| crystal | case | method | remark | longest intra-adsorbate Ti-Br bond length [Å] |
|---|---|---|---|---|
| TiBr4 adsorbed on Al-terminated γ-TiAl(110) precovered with 8.8 CH3 per nm² | 1.37 nm² cell | rev-vdW-DF2 | the surface itself rearranges; the layer rearranges into a lower form than its reference; the search may have missed a lower arrangement of the layer; may include a further rebuilding of the surface; the layer is metastable | 2.40 |